DFT results

| Formula | Symmetry | Case | Method | Remark | Result |
|---|---|---|---|---|---|
| Zr2TiPdTe8 | - | neutral Ti-on-Zr antisite defect (Ti_Zr) (site 1 of 2) in a sheet, supercell size: 36 atoms, reference: pure elements | r²SCAN+D3(BJ) | - | formation energy 0.78 eV |
| NaYSSe | No. 160 | (11-20) slab, 6.0 Å thick | DFT-HSE06 | - | calculated band gap 2.48 eV |
| Y3TaPt12 | P4/mmm | neutral Ta-on-Y antisite (site 2 of 2), 32-atom cell | vdW-DF3-opt2 | - | density of states within about 0.4 eV of the Fermi level 0.342 states/eV per atom |
| LaCo2BP | No. 107 | neutral B-on-P antisite defect (B_P), 25 atoms per supercell | DFT-r2SCAN | - | mean outward shift of the defect site's first shell of neighbours -0.029 Å; largest shift of a host atom 0.092 Å |
| Ta2CrS6 | No. 12 | neutral Ta vacancy (V_Ta), 36 atoms per supercell | PBEsol+DMFT | - | largest lasting moment of a d shell in the paramagnet 2.937 μB; largest instantaneous moment of a d shell 3.203 μB |
| Hf3ZnGa3 | C2/m | - | DFT-PBEsol | - | density of states within about 0.4 eV of the Fermi level 0.495 states/eV per atom |
| TiNb10 | No. 12 | - | DFT-r2SCAN | - | density of states within about 0.4 eV of the Fermi level 1.409 states/eV per atom |
| Be12Nb | No. 139 | neutral Be-on-Nb antisite defect (Be_Nb), 52-atom supercell, Nb-rich conditions | MS-PBEl | doubtful: it includes the strain energy of another functional's geometry | formation energy 3.30 eV |